{"compound": "La2CI", "space_group": "R-3m", "method": "r2SCAN", "largest local moment [μ_B]": 0.02, "saturation magnetic polarisation Js [T]": 0.02, "abs(P(EF)) [%]": 8}
{"compound": "CuCrF6", "space_group": "R-3, no. 148", "method": "r2SCANh", "largest local moment [μ_B]": 2.28, "saturation magnetic polarisation Js [T]": 0.13}
{"compound": "KNi2Te2", "space_group": "I4/mmm, no. 139", "method": "r2SCAN+rVV10", "remark": "the magnetic order is undecided", "largest local moment [μ_B]": 0.65, "saturation magnetic polarisation Js [T]": 0.00, "abs(P(EF)) [%]": 0.0, "FM stabilisation energy against the most favourable competing order [meV per magnetic atom]": -1}
{"compound": "antiperovskite La3InO", "space_group": "Pm-3m", "method": "r2SCAN", "remark": "the magnetic order is undecided", "largest local moment [μ_B]": 0.02, "saturation magnetic polarisation Js [T]": 0.02, "abs(P(EF)) [%]": 6, "FM stabilisation energy against the most favourable competing order [meV per magnetic atom]": 1}
{"compound": "VMnRu2", "space_group": "Fm-3m, no. 225", "method": "r2SCAN", "largest local moment [μ_B]": 3.56, "saturation magnetic polarisation Js [T]": 0.88, "abs(P(EF)) [%]": 84, "FM stabilisation energy against the most favourable competing order [meV per magnetic atom]": 20}
{"compound": "Rb2PdO2", "space_group": "I4/mmm, no. 139", "method": "r2SCAN", "largest local moment [μ_B]": 0.80, "saturation magnetic polarisation Js [T]": 0.00, "FM stabilisation energy against the most favourable competing order [meV per magnetic atom]": -5}
{"compound": "BaLaBi", "space_group": "I4/mmm, no. 139", "method": "r2SCAN+rVV10", "remark": "the magnetic order is undecided", "largest local moment [μ_B]": 0.42, "saturation magnetic polarisation Js [T]": 0.08, "abs(P(EF)) [%]": 45, "FM stabilisation energy against the most favourable competing order [meV per magnetic atom]": 2}
{"compound": "MoMnRh2", "space_group": "Pmma, no. 51", "method": "r2SCAN", "largest local moment [μ_B]": 3.75, "saturation magnetic polarisation Js [T]": 0.00, "abs(P(EF)) [%]": 0.0, "FM stabilisation energy against the most favourable competing order [meV per magnetic atom]": -158}
{"compound": "TaAs2S2", "space_group": "R3m, no. 160", "method": "r2SCAN+D3", "largest local moment [μ_B]": 0.26, "saturation magnetic polarisation Js [T]": 0.06, "abs(P(EF)) [%]": 36, "FM stabilisation energy against the most favourable competing order [meV per magnetic atom]": 0.0}
{"compound": "Li2CuFeF6", "space_group": "P1, no. 1", "method": "r2SCAN+U", "largest local moment [μ_B]": 3.49, "saturation magnetic polarisation Js [T]": 0.00, "FM stabilisation energy against the most favourable competing order [meV per magnetic atom]": -7}
{"compound": "rhenium(IV) oxide", "space_group": "C2/c, no. 15", "method": "r2SCAN", "largest local moment [μ_B]": 0.40, "saturation magnetic polarisation Js [T]": 0.00, "FM stabilisation energy against the most favourable competing order [meV per magnetic atom]": -39}
{"compound": "BaSr3Pd", "space_group": "Pm-3m, no. 221", "method": "r2SCAN", "largest local moment [μ_B]": 0.09, "saturation magnetic polarisation Js [T]": 0.02, "abs(P(EF)) [%]": 34}